DFT results

* LaCdPb in P6̄2m, #189: DFT-r2SCAN average volume per atom 29.5 Å^3/atom
* Cs₂Cu₂F₉ in P4/mmm, #123: DFT-r2SCAN average volume per atom 20.3 Å^3/atom
* Na₃MnAgBi₂ in C2, #5: r²SCAN+rVV10 average volume per atom 26.1 Å^3/atom
* Ca₄MnSe₅ in R3̄m, #166: r²SCAN+rVV10 average volume per atom 24.5 Å^3/atom